Simulation summary

zinc-blende GaAs (F-43m), N on As's site next to Si on Ga's site, charge 0, spin 1/2, about Cs symmetry, nucleus: Ga with 4 As at 2.44 to 2.51 Å, 4.3 Å from the atom with the most spin, mean of 2 alike by r²SCAN on HSE06 geometries (remark: this charge is never the stable one; probably depends on the cell's size) -> net spin on the atom (in its Voronoi cell) 0.027 electrons
product complex of the vapor-phase ligand redistribution CoCl2 + Zn(C2H5)2 → Co(C2H5)Cl + Zn(C2H5)Cl, quartet state by PW6B95-D3(BJ)//ωB97X-D3(BJ) (remark: not checked against measurements) -> enthalpy at 298 K relative to the separated reactants -120.8 kJ/mol